| Formula | Space group | Functional | Remark | Result |
|---|---|---|---|---|
| CsRbCaClI3 | Imm2 | MS2 | doubtful: it includes the strain energy of another functional's geometry | heat of formation -1.94 eV atom⁻¹ |
| CsKLi2Te2 | P-3m1 | PBEsol | - | lowest optical-branch frequency at the BZ center (negative for an imaginary mode) 46.74 cm^-1; mean electronic dielectric constant ε∞ 4.633; direction-averaged n(0) 2.152; Δn (ne − no) -0.017 |